Q: What does PBEsol give for monoclinic ordered Mg₀.₅Zn₀.₂₅Cd₀.₂₅Se in Cm?
A: The enthalpy of formation is -0.9 eV/atom.

Q: What does r²SCAN+D3(BJ)-ATM give for monoclinic YGaN₂ in P2/m (remark: doubtful: it includes the strain energy of another functional's geometry)?
A: The enthalpy of formation is -1.0 eV/atom.

Q: What does MACE-MPA-0 (machine-learned potential) give for RhNiCuAl3 in P4mm?
A: The enthalpy of formation is -0.7 eV/atom.

Task: estimate the HSE06 result for Li2CdSn in F-43m.
Answer: enthalpy of formation -0.4 eV/atom

Task: estimate the PBEsol result for tetragonal Ir₂AuZn₃ in P4/mmm.
Answer: enthalpy of formation -0.2 eV/atom

Q: What does PET-MAD-S 1.6 (machine-learned potential) give for Pb6SeSTe4 in C2/m?
A: The enthalpy of formation is -0.6 eV/atom.

Task: estimate the r2SCAN result for tetragonal PbZnHg₂S₄ in I4̄2m.
Answer: enthalpy of formation -0.5 eV/atom

Q: What does HSE06 give for rhombohedral Ge₃Sc₂SeTe₅ in R3m (remark: doubtful: it includes the strain energy of another functional's geometry)?
A: The enthalpy of formation is -0.7 eV/atom.

Task: estimate the r²SCAN+rVV10 result for orthorhombic TiTaB₂ in Amm2.
Answer: enthalpy of formation -0.9 eV/atom

Q: What does LDA give for trigonal Zn₂Ga₂Sn in P3̄m1?
A: The enthalpy of formation is 0.1 eV/atom.

Task: estimate the optB86b-vdW result for trigonal Ga₆P₃AsSb₂ in P3m1 (remark: doubtful: it includes the strain energy of another functional's geometry).
Answer: enthalpy of formation -0.2 eV/atom

Task: estimate the HSE06 result for Sc4FeRu3 in Im-3m (remark: doubtful).
Answer: enthalpy of formation -0.5 eV/atom